DFT results

Crystal, Case, Method, Remark, Reaction energy at infinite separation of the adsorbed species [eV]
the reaction BHF* → BH* + F* on Mo(111), -, rev-vdW-DF2, not checked against measurements, -0.33
reaction Ru(acac)3* + H* → Ru(acac)2* + Hacac* on Ru(10-11), "Hacac: acetylacetone (enol), acac: acetylacetonate", RPBE//rev-vdW-DF2, "this method puts whole depositions too far uphill; close to its periodic image, so may depend on the cell's size", 0.31
cyclo[CH(SiI2)CHCHCHCH]* -> cyclo[CH(SiI)CHCHCHCH]* + I* on Si-terminated CoSi2(111), -, rev-vdW-DF2, not checked against measurements, -0.38
reaction Ni(acac)2* → Ni(acac)* + acac* on Al/Ni-terminated NiAl(110), acac: acetylacetonate, rev-vdW-DF2, this method puts whole depositions too far uphill, -0.66